Computed values

Crystal & Symmetry & Method & Total magnetic moment per atom [Bohr magnetons per atom] \\
\hline
Ca(BH$_4$)$_2$ & #111 & r2SCAN & 0.0 \\
Ba$_2$CaMoO$_6$ & #87 & r2SCAN & 0.0 \\
Li$_4$Bi$_4$Cu$_2$S$_9$ & #166 & r2SCAN+D4 & 0.0 \\
RbTl$_4$Cl$_5$ & #12 & r2SCAN+rVV10 & 0.0 \\
UB & #63 & r2SCAN & 0.0 \\
RuS$_2$ & #119 & r2SCAN & 0.0 \\
UTa$_4$C$_5$ & #87 & r2SCAN & 0.0 \\
Ag$_2$PS$_3$ & #149 & r2SCAN+D4 & 0.0 \\
Sr$_2$CuUO$_6$ & #123 & r2SCAN+U & 0.0 \\
EuBe$_3$Al$_2$O$_7$ & #160 & r2SCAN & 0.5 \\
cubic perovskite BaHfS$_3$ & - & r2SCAN+rVV10 & 0.0 \\
Ba$_4$Cu$_3$FeO$_8$ & #131 & r2SCAN+U & 0.0 \\